Computed values

crystal & symmetry & system & theory & remark & result \\
\hline
SnPb5Cd2Se2Te6 & Fmmm & - & optB88-vdW & doubtful: it includes the strain energy of another functional's geometry & alloy formation enthalpy from the Pmmm parent compounds Pb$_3$CdSeTe$_3$ and Sn$_3$CdSeTe$_3$ 3.107 meV/atom \\
Ti2SiGe & Pmmm & neutral Ge vacancy, 32-atom cell & PBEsol & - & density of states N(E) averaged over approximately E$_F$ ± 0.4 eV 0.715 states/eV per atom \\